We ran DFT (r2SCAN) on substitutional B on Si sites at the (112)[1-10] symmetric tilt grain boundary of C11b-MoSi<sub>2</sub> (substituting for Si on the boundary plane, one solute atom per 0.82 nm²) (remark: not checked against measurements; the solute relaxes over 1 Å off that site) and found that its bulk-to-segregation-site energy difference for the solute, substitutional in bulk MoSi<sub>2</sub> as reference (negative = exothermic segregation) is -1.34 eV.